Computed values

Crystal; System; Method; Remark; Result
Si(111) with one H bonded to every outermost Si atom; etch step (*Si)3SiH + H2(g) → (*Si)2SiH2 + *SiH (H2 breaking the Si-Si back bond), lateral cell area of 1.15 nm²; rev-vdW-DF2//r2SCAN+rVV10; not checked against measurements; "E_ads of the reactant prior to reaction (more negative = stronger binding) -0.03 eV; reaction energy from the separated reactants to the product 0.85 eV"
(101) face of α-cristobalite (SiO2) bearing 4.9 single silanols (≡Si–OH) per square nanometre; "reaction O-SiH2(NEt2)* + H → O-SiH2(NEtCHMe)* + H2 (hydrogen abstraction by a radical; following O-H* + SiH2(NEt2)2 → O-SiH2(NEt2)* + HNEt2; the grafted Si is bonded to one O of the surface), periodic cell with a 1.63 nm² cross section"; r2SCAN+rVV10; "not checked against measurements; no other adsorption site was searched"; E(pre-reaction complex) − E(surface) − E(gas-phase reactant) -0.07 eV